At the r2SCAN+SOC level, a neutral I antisite on the Bi site in LaBi₂O₄I in P4/mmm, tetragonal (vs. pure elements, 32 atoms/cell) (remark: doubtful: it includes the strain energy of another functional's geometry) shows an energy of formation of 3.0 eV.

At the PBEsol+D3 level, a neutral Lu vacancy in Cs2LuAgCl6 in Fm-3m (40-atom cell, from the pure elements) (remark: doubtful: it includes the strain energy of another functional's geometry) shows an energy of formation of 9.6 eV.

At the r2SCAN level, a neutral Se monovacancy (next to 4 Mg) in BaMg₂MnSe₄ in P2₁/m, monoclinic (vs. pure elements, 32 atoms/cell) (remark: doubtful: it includes the strain energy of another functional's geometry) shows an energy of formation of 4.7 eV.

According to HSE06, a neutral Al monovacancy (14-fold site) in CoNi₂Cu₃Al₆ in Cmmm, orthorhombic (vs. pure elements, 24 atoms/cell) (remark: doubtful: it includes the strain energy of another functional's geometry) has an energy of formation of 2.1 eV.

According to PBEsol, a neutral Sb-on-Te antisite (site 2 of 3) in La2SbTe3 in P4/nmm (24-atom cell, from the pure elements) (remark: doubtful) has an energy of formation of 1.5 eV.

At the r2SCAN level, the neutral Li interstitial in RbIrPoO₆ in P312, trigonal (vs. pure elements, 27 atoms/cell) shows an energy of formation of -2.0 eV.

According to r2SCAN+SOC, a neutral Zn antisite on the Sc site in LaScZn₄ in F4̄3m, cubic (vs. pure elements, 24 atoms/cell) has an energy of formation of 0.9 eV.

At the MACE-MPA-0 (machine-learned potential) level, a neutral Ca vacancy in Ca2Pt6Si3 in P31m (33-atom cell, from the pure elements) shows an energy of formation of 3.8 eV.

According to HSE06, a neutral Te antisite on the Ge site (site 2 of 3) in ordered Sn₀.₄Ge₀.₆Se₀.₂Te₀.₈ in Cm, monoclinic (vs. pure elements, 30 atoms/cell) (remark: doubtful: it includes the strain energy of another functional's geometry) has an energy of formation of 1.3 eV.

At the BEEF-vdW level, a neutral Br monovacancy in a sheet of YFBr₂ (vs. pure elements, 36 atoms/cell) (remark: doubtful: it includes the strain energy of another functional's geometry) shows an energy of formation of 4.1 eV.

At the LDA level, a neutral Mg self-interstitial in MgIn₇ in Fm3̄m, cubic (32-atom supercell, Mg-rich conditions) (remark: doubtful: it includes the strain energy of another functional's geometry) shows an energy of formation of 0.3 eV.

According to r2SCAN, a neutral Al monovacancy in Cs₂Al₂P₂O₉ in P1̄, triclinic (vs. pure elements, 45 atoms/cell) has an energy of formation of 13.3 eV.

At the PET-MAD-S 1.6 (machine-learned potential) level, a neutral Sc antisite on the Pd site (10-fold site) in ScPd₅Sb in P4/mmm, tetragonal (vs. pure elements, 28 atoms/cell) shows an energy of formation of 0.0 eV.

According to r2SCAN, a neutral Sn monovacancy in MgTl₂SnS₄ in I4̄2m, tetragonal (vs. pure elements, 32 atoms/cell) (remark: doubtful: the cell's symmetry or starting geometry may have kept it from a lower structure) has an energy of formation of 6.1 eV.

At the HSE06 level, a neutral Cu monovacancy in MgYNiCu in F4̄3m, cubic (vs. pure elements, 32 atoms/cell) (remark: doubtful: it includes the strain energy of another functional's geometry) shows an energy of formation of 0.2 eV.

At the r2SCAN-L level, a neutral Ti monovacancy (site 2 of 3) in Ti₇MoC₄ in R3m, rhombohedral (vs. pure elements, 24 atoms/cell) (remark: doubtful: it includes the strain energy of another functional's geometry) shows an energy of formation of 4.1 eV.

At the MACE-MPA-0 (machine-learned potential) level, the neutral O interstitial in Ru₃IrCu₂Al₆ in P4/mmm, tetragonal (vs. pure elements, 48 atoms/cell) shows an energy of formation of -2.1 eV.

At the PBEsol level, the neutral H interstitial in Ba₂CuGa₃Ge₄ in P4̄m2, tetragonal (vs. pure elements, 30 atoms/cell) shows an energy of formation of 0.1 eV.

At the PET-OMat-S (machine-learned potential) level, a neutral Ga interstitial in InGa4AsSb4 in R3m (30-atom cell, from the pure elements) shows an energy of formation of 1.2 eV.

At the r2SCAN level, a neutral S monovacancy (site 1 of 3) in Mg₂Pb₃S₃Se₂ in Cm, monoclinic (vs. pure elements, 30 atoms/cell) shows an energy of formation of 3.0 eV.

At the PET-OMat-S (machine-learned potential) level, a neutral Nb antisite on the Sc site in ScNb₂Rh₉ in P4/mmm, tetragonal (vs. pure elements, 48 atoms/cell) shows an energy of formation of 0.4 eV.

At the PBEsol level, a neutral Rh monovacancy in Y₂RhSi₂ in C2/m, monoclinic (vs. pure elements, 30 atoms/cell) shows an energy of formation of 3.0 eV.

According to PBEsol, the neutral C interstitial in Zr₂MnPt₉ in P4/mmm, tetragonal (vs. pure elements, 24 atoms/cell) has an energy of formation of 2.9 eV.

At the LDA level, a neutral S monovacancy (site 2 of 6) in Mg₃Pb₅S₈ in Amm2, orthorhombic (vs. pure elements, 32 atoms/cell) (remark: doubtful: it includes the strain energy of another functional's geometry) shows an energy of formation of 2.8 eV.

According to WC, a neutral Cu monovacancy (next to 3 Al and 9 Cu) in PtCu₃Al in R3m, rhombohedral (vs. pure elements, 35 atoms/cell) (remark: doubtful: it includes the strain energy of another functional's geometry) has an energy of formation of 1.4 eV.

At the r2SCAN level, a neutral Ga monovacancy (8-fold site) in Ru₃PtGa₄ in R3̄m, rhombohedral (vs. pure elements, 32 atoms/cell) (remark: doubtful) shows an energy of formation of 2.5 eV.

According to r2SCAN, a neutral W-on-Co antisite (next to 2 Co, 6 Rh, 2 Ti and 2 W) in TiWRh3Co3 in P-4m2 (32-atom cell, from the pure elements) has an energy of formation of 0.9 eV.

According to PBEsol, a neutral Si self-interstitial in La₂Rh₃GaSi₄ in P4̄m2, tetragonal (vs. pure elements, 30 atoms/cell) has an energy of formation of 1.4 eV.

At the rev-vdW-DF2 level, a neutral Cr-on-Al antisite (next to 12 Al) in CrAl7 in Fm-3m (32-atom cell, Al-rich) (remark: doubtful: it includes the strain energy of another functional's geometry) shows an energy of formation of -0.6 eV.

At the MACE-MPA-0 (machine-learned potential) level, a neutral Pb interstitial in Pb2HfTiO6 in Cm (30-atom cell, from the pure elements) (remark: doubtful: the cell, or its vacuum, may be too small for this result) shows an energy of formation of 5.9 eV.

At the r2SCAN+SOC level, a neutral W-on-Mo antisite in Nb2W3Mo2 in R-3m (28-atom cell, from the pure elements) shows an energy of formation of 0.1 eV.

At the LDA level, a neutral Sc antisite on the In site in Sc₃In₂Al in P4/mmm, tetragonal (vs. pure elements, 24 atoms/cell) shows an energy of formation of 0.9 eV.